Calculated properties

## gas-phase reaction ZrCl3(NEtMe) → ZrHCl3 + MeN=CHMe
transition-state theory on PBE0-D3(BJ) results
remark: not checked against measurements; the saddle lies below the separated products
log10 of the high-pressure-limit unimolecular rate constant k∞ in s⁻¹ at 200 °C: -6.3
log10 of the high-pressure-limit unimolecular rate constant k∞ in s⁻¹ at 300 °C: -2.9
log10 of the high-pressure-limit unimolecular rate constant k∞ in s⁻¹ at 400 °C: -0.5

## gas-phase reaction BEt3 → BHEt2 + C2H4
transition-state theory on ωB97M-V results
remark: not checked against measurements
log10 of the high-pressure-limit unimolecular rate constant k∞ in s⁻¹ at 200 °C: -3.6
log10 of the high-pressure-limit unimolecular rate constant k∞ in s⁻¹ at 300 °C: -0.7
log10 of the high-pressure-limit unimolecular rate constant k∞ in s⁻¹ at 400 °C: 1.3

## gas-phase reaction AsH2Cl → AsH + HCl
transition-state theory on ωB97M(2)//PBE0-D3(BJ) results
remark: not checked against measurements; the products need a change of spin
log10 of the high-pressure-limit unimolecular rate constant k∞ in s⁻¹ at 200 °C: -12.5
log10 of the high-pressure-limit unimolecular rate constant k∞ in s⁻¹ at 300 °C: -7.9
log10 of the high-pressure-limit unimolecular rate constant k∞ in s⁻¹ at 400 °C: -4.6

## gas-phase reaction Mo(O)HBr3 → MoOBr2 + HBr
transition-state theory on ωB97M-V results
remark: not checked against measurements; unsure, as CCSD(T) disagrees; the program warned about an electronic state; the products need a change of spin
log10 of the high-pressure-limit unimolecular rate constant k∞ in s⁻¹ at 200 °C: 7.0
log10 of the high-pressure-limit unimolecular rate constant k∞ in s⁻¹ at 300 °C: 8.2
log10 of the high-pressure-limit unimolecular rate constant k∞ in s⁻¹ at 400 °C: 9.0

## gas-phase reaction TeHF → Te + HF
transition-state theory on PBE0-D3(BJ) results
remark: not checked against measurements; the products need a change of spin
log10 of the high-pressure-limit unimolecular rate constant k∞ in s⁻¹ at 200 °C: -6.7
log10 of the high-pressure-limit unimolecular rate constant k∞ in s⁻¹ at 300 °C: -3.2
log10 of the high-pressure-limit unimolecular rate constant k∞ in s⁻¹ at 400 °C: -0.7

## the gas-phase reaction Be(NEt2)2 → BeH(NEt2) + EtN=CHMe
transition-state theory on ωB97M-V//PBE0-D3(BJ) results
remark: not checked against measurements; the saddle lies below the separated products
log10 of the high-pressure-limit unimolecular rate constant k∞ in s⁻¹ at 200 °C: -5.3
log10 of the high-pressure-limit unimolecular rate constant k∞ in s⁻¹ at 300 °C: -2.1
log10 of the high-pressure-limit unimolecular rate constant k∞ in s⁻¹ at 400 °C: 0.2

## the gas-phase reaction Ga(NiPr2)3 → GaH(NiPr2)2 + iPrN=CMe2
transition-state theory on PBE0-D3(BJ) results
remark: not checked against measurements
log10 of the high-pressure-limit unimolecular rate constant k∞ in s⁻¹ at 200 °C: -4.1
log10 of the high-pressure-limit unimolecular rate constant k∞ in s⁻¹ at 300 °C: -1.2
log10 of the high-pressure-limit unimolecular rate constant k∞ in s⁻¹ at 400 °C: 0.9

## gas-phase reaction Hf(NEt2)(OMe)3 → HfH(OMe)3 + EtN=CHMe
transition-state theory on ωB97M(2)//PBE0-D3(BJ) results
remark: not checked against measurements; the saddle lies below the separated products
log10 of the high-pressure-limit unimolecular rate constant k∞ in s⁻¹ at 200 °C: -5.9
log10 of the high-pressure-limit unimolecular rate constant k∞ in s⁻¹ at 300 °C: -2.6
log10 of the high-pressure-limit unimolecular rate constant k∞ in s⁻¹ at 400 °C: -0.3

## gas-phase reaction Zr(tBu)Cl3 → ZrHCl3 + Me2C=CH2
transition-state theory on r2SCAN-D4//PBE0-D3(BJ) results
remark: not checked against measurements; the saddle lies below the separated products
log10 of the high-pressure-limit unimolecular rate constant k∞ in s⁻¹ at 200 °C: 0.1
log10 of the high-pressure-limit unimolecular rate constant k∞ in s⁻¹ at 300 °C: 2.4
log10 of the high-pressure-limit unimolecular rate constant k∞ in s⁻¹ at 400 °C: 4.1

## gas-phase reaction AlMe2(NHMe) → AlHMe2 + HN=CH2
transition-state theory on ωB97M(2)//PBE0-D3(BJ) results
remark: not checked against measurements; the saddle lies below the separated products
log10 of the high-pressure-limit unimolecular rate constant k∞ in s⁻¹ at 200 °C: -6.4
log10 of the high-pressure-limit unimolecular rate constant k∞ in s⁻¹ at 300 °C: -3.1
log10 of the high-pressure-limit unimolecular rate constant k∞ in s⁻¹ at 400 °C: -0.7

## the gas-phase reaction InCl2(OtBu) → InCl2(OH) + Me2C=CH2
transition-state theory on CCSD(T)//PBE0-D3(BJ) results
remark: not checked against measurements
log10 of the high-pressure-limit unimolecular rate constant k∞ in s⁻¹ at 200 °C: -12.3
log10 of the high-pressure-limit unimolecular rate constant k∞ in s⁻¹ at 300 °C: -7.6
log10 of the high-pressure-limit unimolecular rate constant k∞ in s⁻¹ at 400 °C: -4.3

## gas-phase reaction BiH2(NHtBu) → BiH2(NH2) + Me2C=CH2
transition-state theory on r2SCAN-D4//PBE0-D3(BJ) results
remark: not checked against measurements
log10 of the high-pressure-limit unimolecular rate constant k∞ in s⁻¹ at 200 °C: -11.2
log10 of the high-pressure-limit unimolecular rate constant k∞ in s⁻¹ at 300 °C: -6.9
log10 of the high-pressure-limit unimolecular rate constant k∞ in s⁻¹ at 400 °C: -3.9